[HSE06] silicon, aluminum–iron defect pair (Al_Si–Fe_i), charge 0, spin 3/2, about Cs symmetry: net spin on all the Al atoms = 0.04 electrons, net spin on all the Fe atoms = 2.77 electrons, net spin on all the Si atoms = 0.19 electrons
[rev-vdW-DF2 on r2SCAN+rVV10 geometries] single Mo atom on freestanding 1T-SnS2 monolayer with two S vacancies at nearest sites on opposite faces (remark: not checked against measurements): barrier to pass through the sheet from where it lands = 1.29 eV
[transition-state theory on rev-vdW-DF2//r2SCAN+rVV10] amorphous HfO2 with 6.7 OH/nm², reaction [C5H7O2]* + Ru(EtCp)2 → EtCp* + [C5H7O2]Ru(EtCp)* (Ru(EtCp)2 = bis(ethylcyclopentadienyl)ruthenium) at a full inhibitor layer of acetylacetone (enol) (bound by Hacac + OH* → C5H7O2* + H2O; 3.3 per nm²), less one molecule per cell,, 1.19 nm² cell, gas at 10 Pa (remark: not checked against measurements; crowded by its periodic images; from a constrained structure, not a true saddle; one patch of a glass that a learned potential made; the final products' energy is unknown; with estimated vibrations): log10 of the net rate per site in s⁻¹, ignoring competing reactions (150 °C) = -54.0, log10 of the net rate per site in s⁻¹, ignoring competing reactions (250 °C) = -44.1, log10 of the net rate per site in s⁻¹, ignoring competing reactions (350 °C) = -37.3
[LAK + Boltzmann transport with a constant relaxation time] cubic HfIr3 in Pm-3m, cubic, r2SCAN structure (remark: the same calculation in r2SCAN missed its lab check on Hall coefficients for a constant mean free path): ordinary weak-field Hall coefficient at 295 K (negative if electron-like) = 2.20 ×10⁻¹⁰ m³/C
[HSE06-D3(BJ)//r2SCAN+rVV10] α-cristobalite SiO2(101) with 4.9 single silanols per nm², reaction O-Hf(MeCp)2(OMe)* + H2O → O-Hf(MeCp)(OH)(OMe)* + MeCpH (co-reactant's ligand exchange; following O-H* + Hf(MeCp)2Me(OMe) → O-Hf(MeCp)2(OMe)* + CH4; the grafted Hf is bonded to one O of the surface), 1.63 nm² cell (remark: not checked against measurements): adsorption energy before reaction (negative if bound) = -0.75 eV, reaction energy (from the separated reactants to the separated products) = 0.36 eV, reaction energy (from the separated reactants to the separated products, at the best site found) = -0.08 eV, reaction energy (from the separated reactants to the adsorbed products, before desorption) = -0.36 eV, desorption energy of the gaseous product = 0.72 eV
[r2SCAN+rVV10//rev-vdW-DF2] splitting of surface-bound SiCl2OCH(CH2N(CH3)2)(CH3) into surface-bound SiClOCH(CH2N(CH3)2)(CH3) and one Cl adatom on the NiSi2(111) slab terminated by silicon (remark: the same calculation in rev-vdW-DF2 missed its lab check): activation barrier from the adsorbed reactant = 1.08 eV
[HSE06 ΔSCF on r2SCAN+rVV10 geometries] OH-covered β-Ga2O3(010) (terminal hydroxyl density 5.8 nm⁻², bridging hydroxyl density 5.8 nm⁻²), C atom (in C9H24HfN3; bonded to 3 H and C; one of 3 alike) of the adsorbed product of the step O-H* + Hf(NEtMe)4 → O-Hf(NEtMe)3* + HNEtMe, coverage 0.73 per nm² (remark: its lab check passed, but had no case like this; the product may have lower forms): core-level C 1s binding energy (from the vacuum level of the adsorbate-free surface, calibrated to one measured line) = 289.34 eV
[r2SCAN] a-InGaZnO4 model prepared by cooling at 270 K/ps, O atom (bonded to 1 Ga and 2 Zn; 3.19 Å from the defect) at an O vacancy (charge 0; the missing O was bonded to 2 In and 2 Zn; nearest metals In at 1.4 Å, Zn at 2.0 Å, Zn at 2.0 Å, Zn at 3.3 Å and Ga at 3.3 Å) (remark: not checked against measurements; a learned potential made the glass; the structure isn't a minimum in HSE06; includes a lasting rearrangement of the glass; with the core hole its sign may differ): initial-state O 1s binding-energy shift (relative to its element's mean in the defect-free film) = -0.39 eV, initial-state O 1s binding-energy shift (relative to the same atom without the defect) = 0.11 eV
[scalar-relativistic ωB97M-V] neutral Sr atom interacting with a neutral Te atom in vacuum, lowest electronic state found, classical scattering by the repulsive part of the potential, by centre-of-mass energy (remark: not checked against measurements): momentum-transfer cross section (at 100 eV) = 5.75 Å², momentum-transfer cross section (at 300 eV) = 3.47 Å², momentum-transfer cross section (at 1000 eV) = 1.88 Å², momentum-transfer cross section (at 3000 eV) = 0.989 Å²
[RPBE//r2SCAN+rVV10] Ru(0001) at a terrace loading of 4.0 F/nm², etch step *RuF3 + *F → RuF4(g) (the Ru is an adatom, and takes F from the terrace), 1.01 nm² cell (remark: not checked against measurements; a structure isn't fully relaxed): reaction energy (to the adsorbed products, before desorption) = 0.48 eV, reaction energy (to the adsorbed product in its lowest form found) = 0.58 eV
[r2SCAN+rVV10] Ru/o-Hf0.5Zr0.5O2/Ru stack in short circuit ((111)-oriented Pca2_1 film, (0001)-oriented metal), 6 cation planes thick, ordered alloy, hcp Ru strained to fit the film, abrupt single-domain model, polarization counted from cubic fluorite, polarized from bottom to top, with one added O atom just above cation plane 5 from the bottom (by its place in the cubic fluorite), one per 45 Å², neutral cell, planes counted from the interface that the polarization points away from (remark: not checked against measurements): mean cation Bader charge in cation plane 1 = 2.57 e, mean cation Bader charge in cation plane 2 = 2.67 e, mean cation Bader charge in cation plane 3 = 2.67 e, mean cation Bader charge in cation plane 4 = 2.67 e, mean cation Bader charge in cation plane 5 = 2.66 e, mean cation Bader charge in cation plane 6 = 2.51 e
[RPBE] single Mo adatom on W(110) with Cu in a quarter of its top layer (remark: the same calculation in r2SCAN+rVV10 missed its lab check on metal adatoms; the added element's arrangement is assumed): adsorption energy from the free atom (negative if bound) = -4.993 eV
[harmonic transition-state theory on rev-vdW-DF2] surface reaction NH2(a) → NH(a) + H(a) on the Si termination of TiSi(210) (unit cell axes b < c < a) (remark: this method missed its lab check on barriers): log10 of the forward rate constant in s⁻¹ (200 °C) = 5.6, log10 of the forward rate constant in s⁻¹ (300 °C) = 6.9, log10 of the forward rate constant in s⁻¹ (400 °C) = 7.8, log10 of the backward rate constant in s⁻¹ (300 °C, per site at unit coverages) = 1.7
[ωB97X-D3(BJ)] gaseous SnH2(NH3)⁺, doublet, cation of: amminedihydridotin: zero-point energy = 1.408 eV, lowest harmonic wavenumber = 84 cm-1, highest harmonic wavenumber = 3564 cm-1
[r2SCAN] O vacancy with added H near the amorphous HfO2/amorphous In2O3 interface, 1.3 Å into the amorphous In2O3 from interface 1 (remark: one site in one model; a nearby site is lower; a lower state of another sort isn't counted; a lower structure may be missing; the passivant doesn't stay bonded at the defect; its depth differs with its charge; not checked against measurements): binding energy (positive if bound) relative to a free H atom (Fermi level at the VBM of amorphous In2O3) = 4.61 eV, binding energy (positive if bound) relative to a free H atom (Fermi level at mid-gap of amorphous In2O3) = 4.05 eV, binding energy (positive if bound) relative to a free H atom (Fermi level at the CBM of amorphous In2O3) = 3.49 eV
[r2SCAN] wurtzite Al0.75Sc0.25N with Ga on 8.33% of the cation sites, (0001) film at -3% biaxial strain, one quasi-random Al32Sc12Ga4N48 cell, single domain (remark: not checked against measurements): elastic constant C11 = 362 GPa, elastic constant C12 = 173 GPa, elastic constant C13 = 133 GPa, elastic constant C33 = 335 GPa, elastic constant C44 = 83 GPa
[CCSD(T)//ωB97X-D3(BJ)] gas-phase ion-pair formation e⁻ + c-Si6H12 → H11Si6⁺ (SMILES [SiH]1[SiH2][SiH2][SiH2][SiH2][SiH2]1) + H⁻ + e⁻, parent molecule: cyclohexasilane (remark: not checked against measurements): thermochemical threshold energy at 0 K = 9.43 eV
[ωB97X-D3(BJ)] gaseous Co(SiH2Cl)CpCl(CO): dipole moment = 4.53 D
[PBEsol] zinc-blende SiGe, diffusion of interstitial gallium, an ordered alloy, path: the lowest for long-range travel, charge +1 (remark: not checked against measurements): migration barrier = 1.33 eV, migration volume (positive if pressure raises the barrier) = 3.1 Å³, slope of the migration barrier with tensile biaxial strain in the (001) plane = -20 meV/%, slope of the migration barrier with tensile strain under uniaxial stress along [110] (minimum over orientations) = -58 meV/%, slope of the migration barrier with tensile strain under uniaxial stress along [110] (maximum over orientations) = 39 meV/%
[r2SCAN] a-In-Zn-O (cation ratio In:Zn = 1:2), O atom (bonded to 2 In and 2 Zn; 3.41 Å from the defect) at an O vacancy holding two H (charge +2; as one H on metal and a hydroxyl; the missing O was bonded to 2 In and 2 Zn; nearest metals Zn at 1.9 Å, In at 2.0 Å, In at 2.3 Å, Zn at 3.0 Å and Zn at 3.5 Å) (remark: not checked against measurements; a learned potential made the glass; without the cell's charged background, about 0.2 eV higher per unit of positive charge; with the core hole its sign may differ): initial-state O 1s binding-energy shift (relative to its element's mean in the defect-free film) = -0.40 eV, initial-state O 1s binding-energy shift (relative to the same atom without the defect) = -0.10 eV
[HSE06] α-aluminum oxide in R-3c, rhombohedral, magnesium–hydrogen defect pair (Mg_Al–H_i), charge +1, spin 1/2, about C1 symmetry, nucleus: Al with 6 O at 1.84 to 2.05 Å, 1.99 Å from the atom with the most spin (remark: this charge is never the stable one; the sign means little, as η is near 1): quadrupole coupling eQVzz/h of ²⁷Al = -5.77 MHz, field-gradient asymmetry η = 0.90
[transition-state theory on PBE0-D3(BJ)] gas-phase reaction Al(iBu)Cl2 → AlHCl2 + Me2C=CH2 (remark: not checked against measurements; the saddle lies below the separated products): log10 of the high-pressure rate constant in s⁻¹ (200 °C) = -0.5, log10 of the high-pressure rate constant in s⁻¹ (300 °C) = 1.8, log10 of the high-pressure rate constant in s⁻¹ (400 °C) = 3.4
[RPBE//rev-vdW-DF2] an adlayer of atomic Si on Mo(321), 1.11 nm² cell: mean formation energy per adsorbate (13.5 per nm², against SiH4(g) and H2(g)) = -0.81 eV, mean formation energy per adsorbate (16.2 per nm², against SiH4(g) and H2(g)) = -0.67 eV
[TASK] oxygen vacancy near the a-Al2O3/a-InGaZn4O7 interface, 1.0 Å into the amorphous InGaZn4O7 from interface 1, at a site bonded to 1 Al + 2 Ga + 1 Zn (remark: one site in one model; not converged with the cell's size; a lower structure may be missing; the same calculation in HSE06 missed its lab check): effective correlation energy U (charge +1) = -0.99 eV
[PBEsol] MnP-type nickel monosilicide in Pnma, orthorhombic, sulfur substituting for nickel (S_Ni) (remark: not checked against measurements): lowest principal value of the elastic dipole (positive if it expands the crystal) = 8.7 eV, middle principal value of the elastic dipole (positive if it expands the crystal) = 12.5 eV, highest principal value of the elastic dipole (positive if it expands the crystal) = 13.6 eV
[harmonic transition-state theory on rev-vdW-DF2] decomposition of adsorbed Al(CH3CH(CH2)CH3)Cl2 to adsorbed AlCl2 and CH3CH(CH2)CH3 on aluminum-terminated Al3Ti(110) (remark: this method missed its lab check on barriers; the saddle has no imaginary mode on a rigid slab): log10 of the forward rate constant in s⁻¹ (200 °C) = 7.5, log10 of the forward rate constant in s⁻¹ (300 °C) = 8.3, log10 of the forward rate constant in s⁻¹ (400 °C) = 8.9, log10 of the backward rate constant in s⁻¹ (300 °C, per site at unit coverages) = 10.7, log10 of the reaction probability per collision from the gas (300 °C) = 0.0
[r2SCAN+rVV10] SnO2(110) (rutile, fluorinated, initial terminal F: 4.7 nm⁻², initial bridging F: 4.7 nm⁻², HF adsorbed: 1.6 nm⁻²), 1.29 nm² cell (remark: sensitive to the slab's thickness): shift of the vacuum level from the unmodified surface (against the potential deep in the slab) = -0.01 eV
[RPBE//rev-vdW-DF2] scission of CH3NH* into CH3N* and H* on the (011) face of PtSi terminated by Si (axes b < a < c) (remark: not checked against measurements; the surface itself rearranges): reaction energy (each species adsorbed separately) = 0.68 eV
[r2SCAN] cubic Al2La in Fd-3m, cubic, interstitial oxygen (O_i): relaxation volume (192-site supercell) = 9.2 Å³, distance from the defect atom to the nearest Al atom = 1.82 Å, Bader charge of the O defect atom = -1.72 e
[ωB97X-D3(BJ)] gaseous Ta(CH2Ph)Cl4⁺, doublet, cation of: (benzyl)tetrachlorotantalum: zero-point energy = 3.402 eV
[r2SCAN-D4//ωB97X-D3(BJ)] OH⁻ formation via the gas-phase ion-pair process Pd(OH) + e → OH⁻ + Pd⁺ + e (remark: not checked against measurements): thermochemical threshold energy at 0 K = 9.32 eV
[harmonic transition-state theory on RPBE//rev-vdW-DF2] reaction Ir(cod)(Cp)* + O* → Ir(cyclo[CCHCHCHCH])(cod)* + OH* on Ir(111), cod: 1,5-cyclooctadiene (remark: a lower path, on which other bonds change too, may exist; only an estimate, as no saddle converged): log10 of the forward rate constant in s⁻¹ (200 °C, per site at unit coverages) = 7.1, log10 of the forward rate constant in s⁻¹ (300 °C, per site at unit coverages) = 8.2, log10 of the forward rate constant in s⁻¹ (400 °C, per site at unit coverages) = 8.9, log10 of the backward rate constant in s⁻¹ (300 °C, per site at unit coverages) = -5.0